reaction Nb(CH3O)5(g) + 2 SiH3CH3(g) → NbSi2(s) + 5 HCHO(g) + 9/2 H2(g) + 2 CH4(g) by CCSD(T) with measured sublimation enthalpies and rev-vdW-DF2's formation energy of the solid → reaction enthalpy at 298 K 5.07 eV
gas-phase reaction BH2(CF3) → BH + CHF3 by PBE0-D3(BJ) → modulus of the imaginary harmonic frequency of the transition structure 1156 1/cm, breaking B-H bond length in the transition state 1.300 Å, breaking B-C bond length in the transition state 2.254 Å, d(C-H) of the forming bond in the transition state 1.408 Å
Ru(acac)2(CO)$_2$/B$_2$H$_6$ thermal ALD process for Ru on Ru(0001), doses: 10 Pa for 2 s then 100 Pa for 10 s, with 5 s purges, acac: acetylacetonate by a mean-field microkinetic model on rev-vdW-DF2 (worse than guessing on published processes) (remark: this model missed its lab check; the model has no sink for the precursor's carbon, so any that stays limits growth; no growth of Ru, with solid B favoured; that may be false, as this functional puts deposition too far uphill) → net growth per cycle (GPC) of Ru at 200 °C 0.00 atoms/nm², net growth per cycle (GPC) of Ru at 300 °C 0.00 atoms/nm², net growth per cycle (GPC) of Ru at 400 °C 0.00 atoms/nm²
CH$_3$CH + O → CH$_3$C + OH reaction with all species adsorbed on Rh(211) by harmonic transition-state theory on r²SCAN+rVV10//rev-vdW-DF2 (remark: the same calculation in rev-vdW-DF2 missed its lab check on barriers; the slab's lower magnetic state isn't used) → base-10 logarithm of the per-site forward rate constant in s⁻¹ at 200 °C and unit coverages 2.1, base-10 logarithm of the per-site forward rate constant in s⁻¹ at 300 °C and unit coverages 4.0, base-10 logarithm of the per-site forward rate constant in s⁻¹ at 400 °C and unit coverages 5.3, log10 of the reverse rate constant in s⁻¹ at 300 °C, per site at unit coverages -3.0
gas-phase dissociation FeCp → Fe + Cp by PBE0-D3(BJ)//ωB97X-D3(BJ) (remark: not checked against measurements; a ground state's spin is unsure) → bond dissociation energy (BDE) at 0 K 2.68 eV
hexafluoroacetylacetone (enol) adsorbed on amorphous Si2N2O with 1.7 NH2, 3.4 OH and 3.4 NH per nm², molecularly adsorbed at 0.85 per nm² by HSE06-D3//r²SCAN+rVV10 (remark: not checked against measurements; one small patch, and a learned potential made the glass; the surface is metastable, as it has a lower form; at best metastable, as a reacted form is lower in r2SCAN+rVV10) → E$_{ad}$ (negative values indicate attraction to the surface) -0.78 eV
reaction Ti(CH3CH(CH3)O)4(NH3)* → Ti(CH3CH(CH3)OH)(CH3CH(CH3)O)3(NH2)* on N/Ti-terminated TiN(100) by harmonic transition-state theory on optB88-vdW//rev-vdW-DF2 (remark: the same calculation in rev-vdW-DF2 missed its lab check on barriers; only an estimate, as no saddle converged) → log10(k$_1$/s⁻¹), forward step, T = 200 °C -0.7, log10(k$_1$/s⁻¹), forward step, T = 300 °C 1.7, log10(k$_1$/s⁻¹), forward step, T = 400 °C 3.5, log₁₀ of the backward rate constant k$_b$ (s⁻¹) at 300 °C 7.1
bare α-Al$_2$O$_3$ (0001) substrate, I atom (in I3Ti; bonded to Ti, and to Al of the surface; one of 3 alike) of reacted TiI4 (split into I3Ti (on Al and O) and I (on Al)), surface coverage 0.73 nm⁻² by PBEsol ΔSCF on r²SCAN+rVV10 geometries (remark: its lab check passed, but had no case like this; other products may be lower; less sure, as electrons probably drifted into a level that the hole pulls down) → I 3d5/2 XPS peak position on a binding-energy scale zeroed at the adsorbate-free surface's vacuum level and calibrated with one measured line 625.34 eV
an adatom of Pd on free-standing monolayer 2H-MoS2 by rev-vdW-DF2 (remark: not checked against measurements) → E$_f$(q = 0), μ_Pd = μ(fcc Pd) 1.68 eV
zinc-blende SiGe [F-43m], Ta on Si's site, an ordered alloy, net spin 1 μB at charge 0 and 2 μB at charge -1 by DD-r²SCAN (remark: such values missed their lab check) → vertical emission energy for radiative capture of an electron by the defect in charge state 0 0.50 eV, E$_{abs}$ for electron photoemission to the conduction band from q = -1 (vertical) 0.56 eV, vertical photoluminescence energy for hole capture at charge -1 0.54 eV, E$_{opt}$ (vertical), hole photoionization to the valence band from charge 0 0.60 eV
regular Si-Si bond near the Si$_4$O$_5$N$_2$/Si(001) interface, depth in Si = 1.0 Å, relative to interface 1 by DFT-HSE06 (remark: one site in one model; one charge is only metastable; this method missed its lab check) → thermodynamic charge-state transition energy (+2/0) from the top of the silicon valence band -0.66 eV
isolated system of one neutral lithium atom and one neutral mercury atom, most stable electronic state found, E = 0 for the dissociated atoms by scalar-relativistic LDA (remark: not checked against measurements) → V(r = 0.4 Å) 763.2 eV, V(r = 0.45 Å) 549.6 eV, V(r = 0.5 Å) 404.7 eV, V(r = 0.6 Å) 232.7 eV, V(r = 0.7 Å) 141.8 eV, V(r = 0.8 Å) 89.36 eV
am-InGaZnO$_4$, In atom (bonded to 5 O at 2.02 to 2.55 Å), non-defective cell, melt-quench realization 3 by DFT-r2SCAN (remark: such values missed their lab check, which had only other elements; a learned potential made the glass) → indium-115 quadrupolar coupling C_Q -122 MHz, quadrupolar asymmetry parameter η$_Q$ 0.50
zirconium monophosphide [Fm$\bar{3}$m], single-crystalline, specularity parameter p = 0, average over crystal orientations by r²SCAN + a Boltzmann size-effect model (remark: not checked against measurements; its bulk resistivity comes from a calculation that missed its lab check) → thin-film resistivity at 295 K and 5 nm thickness 37.2 micro-ohm cm, thin-film resistivity at 295 K and 10 nm thickness 32.2 micro-ohm cm, thin-film resistivity at 295 K and 20 nm thickness 29.8 micro-ohm cm, thin-film resistivity at 295 K and 50 nm thickness 28.5 micro-ohm cm
bare W(110), reaction [C11H19O2]* + HfCp(NMe2)3 → NMe2* + [C11H19O2]Hf(C5H5)(NMe2)2* (HfCp(NMe2)3 = (cyclopentadienyl)tris(dimethylamido)hafnium) at a full inhibitor layer of 2,2,6,6-tetramethyl-3,5-heptanedione (enol) (bound by Hthd → C11H19O2* + ½ H2; 1.3 per nm²), 1.48 nm² cell by r²SCAN+rVV10 (remark: not checked against measurements; from a constrained structure, not a true saddle) → E$_{TS}$ relative to the separated reactants 5.31 eV, E$_a$ from the adsorbed state 6.09 eV
an extra Co atom in amorphous SiO2, charge +1, Fermi level at mid-gap, mean over cells' lowest sites by r²SCAN+rVV10 on r²SCAN geometries (remark: not checked against measurements; a learned potential made the glass) → heat of solution relative to bulk Co 2.49 eV, solution energy (atomic Co reference) -2.40 eV